K$_3$AsF$_6$ (P2$_1$/c) / r2SCAN meta-GGA / formation energy relative to the convex hull 71 meV atom⁻¹ / atomization energy per atom 3.74 eV atom⁻¹ / mass density 2.91 g/cm³
TlLaBr4 (C2/c) / r2SCAN+rVV10 / calculated lowest direct bandgap 3.84 eV / calculated energy gap including spin-orbit interaction 3.75 eV